DFT results

compound	space group	system	functional	result
SnIrSe4	P-1	-	r2SCAN+D3(BJ)	unit cell dimension a 3.711 angstrom; b 6.054 angstrom; lattice constant c 6.649 angstrom; theoretical density 7.500 g/cm^3; mean nearest-neighbour distance 2.519 angstrom; Sn–neighbour distance averaged over the 6 closest atoms 2.713 angstrom
CoMg4	I4/m	-	DFT (r2SCAN)	unit cell dimension a 7.674 angstrom; lattice constant c 3.117 angstrom; theoretical density 2.825 g/cm^3; mean nearest-neighbour distance 2.625 angstrom
GaSc3N4	I4/mmm	at a pressure of 10 GPa	DFT (r2SCAN)	unit cell dimension a 4.405 angstrom; lattice constant c 8.725 angstrom; theoretical density 5.112 g/cm^3; mean nearest-neighbour distance 2.172 angstrom; shortest center-to-vertex distance in the N coordination polyhedron 2.149 angstrom; longest N bond length in the first coordination shell 2.214 angstrom
Cs2AuCl	Cmcm	-	hybrid DFT (HSE06)	unit cell dimension a 5.030 angstrom; b 27.52 angstrom; lattice constant c 5.043 angstrom; theoretical density 4.740 g/cm^3; mean nearest-neighbour distance 3.366 angstrom; shortest center-to-vertex distance in the Cs coordination polyhedron 3.448 angstrom
Zn2SSe	P-4m2	biaxially strained by +0.8% in the (001) plane	DFT (r2SCAN)	unit cell dimension a 3.942 angstrom; lattice constant c 10.93 angstrom; theoretical density 4.726 g/cm^3; mean nearest-neighbour distance 2.388 angstrom; shortest center-to-vertex distance in the S coordination polyhedron 2.357 angstrom; longest S bond length in the first coordination shell 2.357 angstrom
Te2O2I7Br	P1	-	rVV10	unit cell dimension a 8.027 angstrom; b 8.138 angstrom; lattice constant c 8.301 angstrom; theoretical density 4.604 g/cm^3; mean nearest-neighbour distance 2.524 angstrom
Ba2SH2	P-3m1	-	DFT (r2SCAN)	unit cell dimension a 4.514 angstrom; lattice constant c 7.348 angstrom; theoretical density 3.954 g/cm^3; mean nearest-neighbour distance 2.814 angstrom; shortest center-to-vertex distance in the Ba coordination polyhedron 2.719 angstrom; longest Ba bond length in the first coordination shell 2.770 angstrom
BaIr2Ni	R3m	-	DFT (r2SCAN)	unit cell dimension a 4.331 angstrom; lattice constant c 16.66 angstrom; theoretical density 10.68 g/cm^3; mean nearest-neighbour distance 2.615 angstrom